With PBEsol ΔSCF on r2SCAN+rVV10 geometries, we obtain for an N atom (in C6H18N3Sn; bonded to 2 C and Sn; one of 3 alike) of the adsorbed product of the step O-H* + Sn(NMe2)4 → O-Sn(NMe2)3* + HNMe2 on a-SiO2 with OH coverage of 4.1 nm⁻² (coverage 0.69 per nm²) (remark: its lab check passed, but had no case like this; one small patch, and a learned potential made the glass; the surface is metastable, as it has a lower form; the product may have lower forms) a N 1s BE (vs. E_vac of the adsorbate-free surface, one-point calibration to experiment) of 404.12 eV.
With rev-vdW-DF2//r2SCAN+rVV10, we obtain for the etch step HCl(g) → Cl (on 1 Hf) + H (on 1 O), with the surface's H-O formed, and O-H parted (HCl splitting its H-Cl bond, starting over Hf and O) on hydroxylated monoclinic HfO2 (-111) surface with 2.3 terminal OH/nm² and 2.3 bridging OH/nm² (1.31 nm² cell) (remark: not checked against measurements) an adsorption energy before reaction (negative if bound) of -0.51 eV and a reaction energy from the separated reactants to the product of -1.46 eV.